gaseous Rh(C12H21Si)(C2H4)2 (C12H21Si has SMILES Cc1c(C)c([Si](C)(C)C)[c-](C)c1C) (from the crystal with space group P-1, 2 formula units per primitive cell) was studied in rev-vdW-DF2, where its total dipole moment μ_tot equals 2.06 D and its average Rh–C bond length equals 2.193 angstrom.
gaseous BCl3(PMe3) (name: trichloro(trimethylphosphine)boron) was studied in ωB97M-V without VV10//ωB97X-D3(BJ), where its μ_tot equals 7.25 D.
Within PBE0-D3(BJ), gaseous B(OMe)3 is found to have a molecular dipole of 0.00 D, a HOMO level of -8.16 eV, a computed E_LUMO − E_HOMO of 8.04 eV, a ZPE correction to the electronic energy of 350.1 kJ mol⁻¹, a standard molar entropy at 298 K of 385 J/(mol K) and a wavenumber of the strongest IR-active mode in the harmonic approximation of 1401 cm^-1.
Within scalar-relativistic r²SCAN, a pair of neutral Tc and Lu atoms in vacuum (lowest state found, positive when the dipole vector (− to +) points toward Lu) is found to have a dipole at 0.8 Å internuclear separation of -0.07 D, a dipole at 0.9 Å internuclear separation of -0.56 D, a dipole at 1 Å internuclear separation of -0.76 D, a dipole at 1.1 Å internuclear separation of -0.66 D, a dipole at 1.2 Å internuclear separation of -0.34 D and a dipole at 1.3 Å internuclear separation of 0.11 D.